amorphous In-Ga-Zn oxide (In:Ga:Zn = 1:3:2), O atom (bonded to 1 Ga and 2 Zn; 3.09 Å from the defect) at an O vacancy (charge 0; the missing O was bonded to 1 In, 1 Ga and 1 Zn; nearest metals Zn at 1.7 Å, In at 2.0 Å, Ga at 2.6 Å, Zn at 3.2 Å and Ga at 3.6 Å) by DFT-r2SCAN (remark: not checked against measurements; a learned potential made the glass; with the core hole its sign may differ) → initial-state O 1s binding energy relative to the average for oxygen in the defect-free film -0.42 eV, initial-state oxygen 1s core-electron binding energy minus that of the same atom without the defect -0.22 eV
amorphous InGaZnO4 with 6.9 OH groups/nm², Cl atom (bonded to B, and to Zn of the surface) of intact adsorbed BCl3, at a coverage of 0.86/nm² by HSE06 ΔSCF on r2SCAN+rVV10 geometries (remark: its lab check passed, but had no case like this; one small patch, and a learned potential made the glass; the surface is metastable, as it has a lower form; a bond of the surface opens) → EB(Cl 2p3/2) (adsorbate-free surface E_vac = 0, calibrated to one experimental line) 204.04 eV
greenockite (CdS), F_S by r2SCAN+rVV10 → fluorine Bader net charge at a total defect charge of +1 -0.79 e, fluorine Bader net charge at a total defect charge of -1 -0.81 e
initial complex formed between MoOCl4 and H2O2 in the gas phase before protolytic cleavage to MoO(OOH)Cl3 and HCl, multiplicity: singlet by r2SCAN-D4//ωB97X-D3(BJ) (remark: not checked against measurements) → H − H(separated reactants) at 298 K -53.5 kJ mol⁻¹
rearranged clean β-Si3N4(0001) following N → 3 Cl substitution at 0.7 sites/nm², lateral cell area of 1.50 nm² by r2SCAN+rVV10 (remark: a rebuilt layer, which a real surface needn't reach) → number of broken back bonds per cell 2
substitutional N on an O site with added H near the amorphous HfO2/amorphous InGaZn4O7 interface, 0.5 Å into the a-InGaZn4O7 from interface 1 by DFT-HSE06 (remark: one site in one model; its depth differs with its charge; the passivant doesn't stay bonded at the defect; a nearby site is lower; a lower state of another sort isn't counted; includes a wider rearrangement of the stack; not checked against measurements) → passivation reaction energy referenced to H2 molecules, with the Fermi level at mid-gap of amorphous InGaZn4O7 (negative = exothermic) -2.72 eV
the reaction cyclo[CH2CH2CH2CH2CH]* → cyclo[CH2CH2CH2CHCH]* + H* on Si-terminated TaSi2(10-12) by r2SCAN+rVV10//rev-vdW-DF2 (remark: the same calculation in rev-vdW-DF2 missed its lab check) → energy barrier for the surface reaction from the adsorbed initial state 1.09 eV
transfer of one hydrogen atom from C2H2* to the surface, leaving CHC*, on I-modified NiAl(110) (Al/Ni-terminated, 3.2 preadsorbed I/nm²), simulation cell of 0.94 nm² in the surface plane by rev-vdW-DF2 (remark: this method missed its lab check on clean surfaces' barriers; the barrier may be too high, as the path starts above the reactants' lowest state; any barrier to entering the layer is left out) → ETS − E(gas-phase reactant) -0.74 eV
Pt cluster with 2 atoms on Ir(111), not reacted with the substrate by r2SCAN+rVV10 (remark: this method missed its lab check) → energy of the heaped or upright form less the flat-lying form 2.64 eV
monoclinic HfO2 (No. 14), Ta_i, total magnetic moment 1 μB for q = +4 and 0 μB for q = +3 by DFT-r2SCAN (remark: the spin is unsure; such values missed their lab check) → emission linewidth at 0 K for electron capture by the +4 charge state 0.45 eV
YCBr (No. 12), geometry optimized at the r²SCAN level, axis convention b < a < c by LAK (remark: without dispersion, so weakly bound layers or chains may lie too far apart) → ρ×λ figure of merit (constant mean free path, from the isotropic average of the conductivity tensor) 27.3 ×10⁻¹⁶ Ω m²
gas-phase ligand-exchange reaction MoF6 + SiCl4 → MoClF5 + SiCl3F by transition-state theory with Eckart tunneling on PW6B95-D3(BJ)//ωB97X-D3(BJ) (remark: not checked against measurements) → log10 of the bimolecular rate constant in cm³/(molecule·s) at 100 °C (high-pressure limit) -30.4, log10 of the bimolecular rate constant in cm³/(molecule·s) at 200 °C (high-pressure limit) -27.1, log10 of the bimolecular rate constant in cm³/(molecule·s) at 300 °C (high-pressure limit) -24.9, log10 of the bimolecular rate constant in cm³/(molecule·s) at 400 °C (high-pressure limit) -23.3
the reaction COOH* → CO2* + H* on Rh(211) by rev-vdW-DF2 (remark: not checked against measurements) → surface reaction energy ΔE, each adsorbate in its own cell -0.23 eV
amorphous InGaZnO_x (In/Ga/Zn molar ratio 10/1/1), O atom (bonded to 3 In and 1 Ga at 1.90 to 2.27 Å), sample 3, generated by quenching, no defect introduced by HSE06 on r2SCAN geometries (remark: such values missed their lab check; a learned potential made the glass) → ¹⁷O quadrupolar coupling constant C_Q -2.84 MHz
GeH + Cl⁻ channel of DEA to gaseous GeHCl by B2GP-PLYP-D3(BJ)//ωB97X-D3(BJ) (remark: not checked against measurements) → thermodynamic threshold energy at 0 K 0.49 eV
polar Pca2₁ ZrO2 containing Gd on 6.25% of cation sites together with compensating O-site vacancies on 1.56% of O sites, biaxially strained (-2%) (001) film, one Zr30Gd2O63 special quasi-random supercell, monodomain state, direction 1 the long axis and direction 3 the polar axis, with P measured from fluorite by r2SCAN+rVV10 (remark: not checked against measurements) → elastic stiffness constant C11 367 GPa, elastic stiffness constant C22 392 GPa, elastic stiffness constant C33 419 GPa, elastic stiffness constant C23 156 GPa, elastic stiffness constant C13 130 GPa, elastic stiffness constant C12 201 GPa
intermediate in the addition reaction MoO2Br2 + HCHO → Mo(HCOO)(OH)Br2 in the gas phase, singlet, whose only reacting bonds are the old H-C and the new C-O by PBE0-D3(BJ)//ωB97X-D3(BJ) (remark: not checked against measurements) → H − H(separated reactants) at 298 K -7.7 kJ mol⁻¹
CHCl⁺ + Br + 2e⁻ channel in electron ionization of gaseous CHClBr by B2GP-PLYP-D3(BJ)//ωB97X-D3(BJ) (remark: not checked against measurements) → thermodynamic threshold energy at 0 K 12.01 eV
amorphous Ga2O3, Ga atom (bonded to 4 O; 2.97 Å from the defect) at interstitial H (charge -1; as H on metal; nearest metals Ga at 1.6 Å, Ga at 2.8 Å, Ga at 2.9 Å, Ga at 3.0 Å and Ga at 3.2 Å) by DFT-r2SCAN (remark: not checked against measurements; a learned potential made the glass; usually not the lowest form at this charge; without the cell's charged background, about 0.2 eV higher per unit of positive charge; with the core hole its sign may differ) → initial-state Ga 1s binding energy relative to the average for gallium in the defect-free film 0.52 eV, initial-state gallium 1s core-electron binding energy minus that of the same atom without the defect 0.00 eV
bare Cu(111), surface Cu atom (bonded to 9 Cu, and to Cl and Mo of the adsorbate; 0.1 Å above the adsorbate-free surface's top heavy atom; one of 2 alike) beside the adsorbed product of the step MoCl3* → MoCl2* + Cl* (earlier: MoCl5 dissociates at its bond to Cl, then the fragment gives Cl to the face), coverage 1.14 per nm² by PBEsol ΔSCF on r2SCAN+rVV10 geometries (remark: its lab check passed, but had no case like this; the product may have lower forms) → binding energy Eb of the copper 2p3/2 level with respect to the Fermi energy after calibration to one experimental line 932.61 eV, ΔEB(Cu 2p3/2) relative to the substrate line -0.20 eV
SiO2-covered Si(001) (model #3), Si atom (bonded to 4 Si at 2.39 to 2.55 Å; 0.8 Å from the defect's centre; 4.2 Å into the Si from the interface) at a Si vacancy (charge -1; spin moment 1 μB; 4.8 Å into the Si from the interface) in a stack by r2SCAN ΔSCF on HSE06 geometries (remark: atoms' shifts narrowly missed their lab check; one small model of the interface; the mean of any spin-split line; atoms move off their sites; the frozen core made Si's shifts 12% too large in test molecules) → silicon 2p core-electron binding energy relative to its average inside the Si with the defect absent 0.09 eV
Si2Cl6 adsorbed on Si-terminated C49-TiSi2(021) (axes a < c < b) by rev-vdW-DF2 → change in zero-point energy upon adsorption 0.02 eV, sum of net atomic Bader charges over the adsorbate -0.08 e, ΔΦ_ads at an area of 1.36 nm² per adsorbate -0.05 eV, highest-frequency harmonic mode of the adsorbate 583 cm-1
Sb_Mo defect in a free-standing 2H-MoTe2 monolayer by rev-vdW-DF2 (remark: a lower bound, as the guest's own compounds aren't counted; not checked against measurements) → E_form (neutral, Mo-rich, solid Sb reservoir) 3.38 eV, E_form (neutral, Te-rich, solid Sb reservoir) 2.85 eV
gas-phase reaction Ag(dmap) + H2O → Ag(OH) + Hdmap, dmap: 1-dimethylamino-2-propoxo by transition-state theory on PBE0-D3(BJ) (remark: not checked against measurements; the saddle lies below the separated products; the reactants first form a complex; the barrier from the reactants' complex may be much higher) → log10 of the effective first-order rate constant in s⁻¹ for 100 Pa of coreactant at 200 °C 4.1, log10 of the effective first-order rate constant in s⁻¹ for 100 Pa of coreactant at 300 °C 4.8, log10 of the effective first-order rate constant in s⁻¹ for 100 Pa of coreactant at 400 °C 5.2